First-principles data

Task: estimate the r²SCAN on r²SCAN+rVV10 geometries result for a Cl atom (bonded to Zr, and to Zn of the surface) of intact adsorbed ZrCl4 on clean amorphous InGaZnO₄ surface (at a coverage of 0.86/nm²) (remark: one small patch, and a learned potential made the glass).
Answer: initial-state Bader charge of Cl (no core hole) -0.63 e, Bader charge on core-ionised Cl, counting the hole's positive charge 0.05 e and number of electrons gained by the adsorbate on core-hole formation from Bader analysis, which overestimates the charge transfer 0.26

Q: What does r²SCAN on r²SCAN+rVV10 geometries give for a Cl atom (in ClSi; bonded to Si) of reacted SiCl2 (split into ClSi (on Ni and Si) and Cl (on Si)) on bare NiSi(010), in the setting Pnma, whose b is the shortest axis (coverage 0.89 per nm²) (remark: the thin slab distorts; the surface is metastable, as it has a lower form; other products may be lower)?
A: The initial-state Bader charge of Cl (no core hole) is -0.74 e, the Bader charge on core-ionised Cl, counting the hole's positive charge is -0.07 e and the number of electrons gained by the adsorbate on core-hole formation from Bader analysis, which overestimates the charge transfer is 0.86.